Simulation summary

We ran HSE06 hybrid DFT on monoclinic Cu₂Al₂SeS₃ in Pm (remark: doubtful: it includes the strain energy of another functional's geometry) and found that its E_mix (ref. CuAlSe₂ and CuAlS₂, both P42/m) is 0.897 meV atom⁻¹.